Calculated properties

compound  space group  functional  remark  mixing enthalpy with respect to P-3m1 Ca3Zn2Ga and P-3m1 Sr3Zn2Ga [meV per atom]
Sr-Ca-Zn-Ga compound SrCa5Zn4Ga2  P3m1, No. 156  AM05  doubtful: it includes the strain energy of another functional's geometry  8.400